Computed values

At the r²SCAN level, the (30-31) surface of ReRu3 (space group P63/mmc) shows a work function φ of 4.8 eV.
At the r²SCAN level, CrNb4Si3(210) surface (space group #140) shows a work function φ of 4.3 eV.
According to r2SCAN+rVV10, CrB-type PtZr(110) surface has a work function φ of 4.4 eV.
According to r²SCAN, Co6Pa2B(110) surface (space group #225) has a work function φ of 4.0 eV.
At the r²SCAN level, PtGeTe(100) surface (space group #198) shows a work function φ of 4.8 eV.
According to r²SCAN, the (301) surface of Nb2C (space group Pnma) has a work function φ of 4.2 eV.
According to PBEsol, ZnV3(221) surface (space group #223) has a work function φ of 4.1 eV.
According to r²SCAN, CoNbB2(001) surface (space group #62) has a work function φ of 4.6 eV.
According to PBEsol, the (110) surface of InTe (space group I4/mcm) has a work function φ of 3.9 eV.
At the r²SCAN level, Nb6Li3O11(0001) surface (space group #164) shows a work function φ of 3.3 eV.
At the r2SCAN+rVV10 level, the (101) surface of SrAg2Sn2 (space group I4/mmm) shows a work function φ of 3.4 eV.
According to r²SCAN, Al2Y5O2(010) surface (space group #74) has a work function φ of 2.7 eV.
According to r²SCAN, the (211) surface of La2GdSi2 (space group P4/mbm) has a work function φ of 3.0 eV.
At the LDA level, the (01-12) surface of Co2Ga3 (space group P-3m1) (no spin) shows a work function φ of 4.9 eV.
According to r²SCAN, Cu4Pd(151) surface (space group #65) has a work function φ of 4.8 eV.
At the r²SCAN level, BiAg6F12(21-31) surface (space group #148) shows a work function φ of 6.6 eV.
At the r²SCAN level, Sc6CAs2(10-2) surface (space group #14) shows a work function φ of 3.3 eV.
According to r²SCAN, the (411) surface of PtAg8 (space group I4/mmm) has a work function φ of 4.3 eV.
At the r²SCAN level, the (111) surface of LaPdSi2 (space group Cmcm) shows a work function φ of 3.9 eV.
At the r²SCAN level, AuPd4B(10-1) surface (space group #12) shows a work function φ of 4.5 eV.
According to r²SCAN, Zn5MnZr6(012) surface (space group #71) (NM calculation) has a work function φ of 3.6 eV.
At the r²SCAN level, SnSc3O(201) surface (space group #127) shows a work function φ of 3.9 eV.
At the r²SCAN level, Cd2CuCa(130) surface (space group #63) shows a work function φ of 3.6 eV.
According to r²SCAN, GaCo2Fe8(10-1) surface (space group #12) has a work function φ of 4.5 eV.